Computed values

At the r2SCAN+SOC level, Ge6Ir7Sc4 (Im-3m, no. 229) shows a density of states within about 0.4 eV of the Fermi level of 0.390 states/eV per atom.
According to HSE06, a neutral O vacancy (4-fold site) in LiSc2TaO6 (R3) (70-atom cell, from the pure elements) has a defect formation energy of 6.38 eV.
According to LDA, a Sc_i^{0} center in Cu2FeSc8 (C2/m, no. 12) (supercell of 33 atoms) has a density of states within about 0.4 eV of the Fermi level of 0.941 states/eV per atom.
According to v2-sregTM, a (110) film of CuTiZr (slab thickness of about 9 Å) has a work function of 4.00 eV.
At the r2SCAN+D3(BJ) level, a Hf_La center in lanthanum zinc titanate (La2ZnTiO6) (P21/c, no. 14) (site fraction 1/8) shows a net spin moment of the cell of 1 μB and a largest spin moment on one atom of 0.618 μB.
At the PBEsol level, an O_i^{0} center in NbTiV (P4/nmm, no. 129) (24-atom simulation cell, with respect to the elemental phases) shows a defect formation energy of -2.95 eV.
At the r²SCAN level, BLa2Pd6 (P-3m1, no. 164) shows a lattice constant a of 5.861 Å, a lattice constant c of 5.364 Å, a density of 9.646 g/cm³, a mean distance to the nearest neighbour of 2.340 Å and a shortest distance between two atoms of 2.170 Å.
At the r²SCAN level, CMo8P3 (P422, no. 89) shows a volume of 13.5 Å³/atom.
At the PBEsol level, Co substituting for Ir in CaMg4Ir (Pmma) (1 in 4) shows a density of states within about 0.4 eV of the Fermi level of 0.552 states/eV per atom.
According to LDA, C6Ti5Zr (C2/m, no. 12) has a density of states within about 0.4 eV of the Fermi level of 0.167 states/eV per atom.
At the r²SCAN level, Mg4N8Ta3Ti (R-3m, no. 166) shows a lattice constant a of 6.081 Å and a lattice constant c of 15.36 Å.
According to HSE06, a Tl_Ga center (site 1 of 2) in Al3Ga2InSb6 (Pm, no. 6) (site fraction 1/8) (remark: doubtful: it includes the strain energy of another functional's geometry) has a substitution energy of 0.76 eV.
According to PET-MAD-S 1.6 (machine-learned potential), a Ge_Sb center in CaCu2O4Sb2Se2 (C2/m, no. 12) (site fraction 1/8) (remark: doubtful: it includes the strain energy of another functional's geometry) has a substitution energy of 0.28 eV.
At the r²SCAN level, an Ag_Cu center in Al3Cu2La (P6/mmm, no. 191) (site fraction 1/18) shows a lattice constant a of 5.466 Å, a lattice constant c of 4.113 Å, a mean distance from the doped site to its 6 nearest neighbours of 2.665 Å and a change in volume per atom of 0.729 %.
At the TM level, a sheet of SSb2Te2 (R-3m, no. 166) (2 monolayers) shows an electron affinity of 4.23 eV.
At the HSE06 level, the (110) surface of MgTe3Zn2 (Cmc21, no. 36) (12.8 Å thick layer) shows a computed smallest direct gap of 2.886 eV.